Simulation summary

r²SCAN with half a core hole gives an O atom (of a hydroxyl; neighbours Zn at 2.09 Å (which has 4 O), Zn at 2.11 Å (4 O), In at 2.26 Å (6 O); H at 0.975 Å; 0.98 Å from the defect) at interstitial H (charge +1; as a hydroxyl; nearest metals Zn at 2.4 Å, In at 2.5 Å, Zn at 2.6 Å, Ga at 3.3 Å and Ga at 3.7 Å) in low-density non-crystalline InGaZnO$_4$ (mass density 4.75 g/cm³) (remark: such values missed their lab check; a learned potential made the glass) a chemical shift of the O K absorption edge onset vs. the same atom with the defect absent of 2.44 eV and a shift in the center of gravity of the O K-edge absorption relative to the same atom without the defect of 1.16 eV.